formula & symmetry & system & experimental value & functional & remark & result \\
\hline
Al2O3(010) surface & Pnnm, no. 58 & film thickness 19.4 Å & bulk Al2O3 (α, R-3c): band gap = 8.8 eV (direct) & HSE06@PBE & - & calculated band gap 4.96 eV \\
ordered Ba0.5Sr0.5Cl2(101) surface & P4/mmm, no. 123 & film thickness 8.2 Å & - & HSE06@PBE & - & calculated smallest direct gap 6.507 eV \\
ZrSi2(001) surface & Fddd, no. 70 & film thickness 4.5 Å & - & PET-OMAD-S (machine-learned potential) & - & surface energy 1.66 J/m² \\
K4I2BrCl & I4/mmm, no. 139 & - & - & PBEsol & - & mean electron mass 0.32 electron masses \\
ordered Ge0.2Si0.8C & Cm, no. 8 & - & - & PET-MAD-S 1.6 (machine-learned potential) & - & volume 10.7 Å³ per atom \\
PtPdSi & P-62m & (10-10) surface, 22.4 Å film & - & PBE & - & density of states within about 0.2 eV of the Fermi level 0.235 states/eV per atom \\
cubic ZnS(110) surface & - & film thickness 15.1 Å & - & Stillinger-Weber (force field) & - & surface energy 1.19 J/m² \\
MoTaS3Se & P3m1, no. 156 & arsenic incorporated on the sulfur sublattice (As_S) (site 2 of 3), doped with 8.33% arsenic & - & r2SCAN+D3(BJ) & - & lattice constant a 3.301 Å; lattice constant c 12.29 Å; mean distance from the doped site to its 3 nearest neighbours 2.518 Å; change in volume per atom 0.308 % \\
L11 CuNi(11-20) surface & - & film thickness 3.7 Å & - & PBEsol & - & density of states within about 0.2 eV of the Fermi level 1.033 states/eV per atom; spin polarisation near the Fermi level -48.12 %; largest spin moment on one atom 0.541 μB \\
GaIn2As3 & P3m1, no. 156 & silicon incorporated on the arsenic sublattice (Si_As) (site 2 of 6), 1 out of 18 & - & PBE & doubtful: it includes the strain energy of another functional's geometry & substitution energy 1.48 eV \\
GeSi2C2Sn & P3m1, no. 156 & neutral hydrogen at an interstitial site (H_i), 24-atom cell, μi = μi(pure element) & - & MACE-MPA-0 (machine-learned potential) & - & defect formation energy 0.90 eV \\
AlGaPSb & R3m, no. 160 & neutral gallium-on-phosphorus antisite (Ga_P), 28-atom cell, μi = μi(pure element) & - & RPBE & doubtful: it includes the strain energy of another functional's geometry & defect formation energy 1.78 eV \\
fluorite-type CoSi2 & Fm-3m & (111) surface, 15.3 Å film & - & PBEsol & doubtful: it includes the strain energy of another functional's geometry & surface energy 1.69 J/m² \\
InSe & - & 2D slab & - & HSE06 & - & ionization potential 6.35 eV \\
HfTi2CN2 & P3m1, no. 156 & with +1% equibiaxial strain applied parallel to (0001) & - & PBE & - & density of states within about 0.4 eV of the Fermi level 0.356 states/eV per atom \\
Ta2Nb2V2C5N & Pm & - & - & PBE & doubtful: it includes the strain energy of another functional's geometry & energy of mixing from TaNbVN3 and TaNbVC3 in the P-6 structure -2.203 meV/atom \\
Zn6S2Se3Te & P3m1 & Sb substituting for Se (site 1 of 3), 1 in 9 & - & r2SCAN+D4 & doubtful & net spin moment of the cell 0.495 μB; largest spin moment on one atom 0.112 μB \\
zincblende Si0.5Ge0.5 & - & neutral germanium-site vacancy (V_Ge), supercell of 32 atoms, under silicon-rich conditions & - & PBEsol & - & defect formation energy 3.69 eV \\
YLaO3(11-20) surface & P-3m1, no. 164 & film thickness 7.5 Å & - & HSE06 & - & ionization potential 4.94 eV \\
GaPtY(10-10) surface & P-62m, no. 189 & film thickness 12.6 Å & - & r2SCAN & - & density of states within about 0.2 eV of the Fermi level 0.634 states/eV per atom \\
InTiZrN & P-6m2, no. 187 & lead incorporated on the indium sublattice (Pb_In) (next to 6 In and 6 Ti), 1 out of 8 & - & PBE & - & density of states within about 0.4 eV of the Fermi level 0.555 states/eV per atom \\
PtPd2NiSiGe3 & Pm & - & - & LAK & - & density of states within about 0.4 eV of the Fermi level 0.259 states/eV per atom \\
CdAl2Se4 & Fd-3m & neutral Cd vacancy, 28-atom cell, from the pure elements & - & PBE & - & defect formation energy 2.76 eV \\
Co6WTa & P4/mmm, no. 123 & iron incorporated on the tungsten sublattice (Fe_W), 1 out of 4 & - & PBEsol & - & substitution energy 1.11 eV \\